Computed values

tetragonal FeSe (P4/nmm, no. 129), free-standing 2D crystal, thickness of 3 layers | rev-vdW-DF2 (remark: doubtful) | nearest-neighbor distance averaged over all atoms: 2.299 Å | z$_{max}$ − z$_{min}$ of the atomic positions: 13.81 Å | mean layer spacing: 5.502 Å
hexagonal Ti$_2$PBr (11-20) surface (P-6m2, no. 187), slab thickness = 6.7 Å | GGA-PBE | nearest-neighbor distance averaged over all atoms: 2.445 Å | film thickness (nucleus to nucleus): 5.933 Å | shortest nearest-neighbor distance: 2.348 Å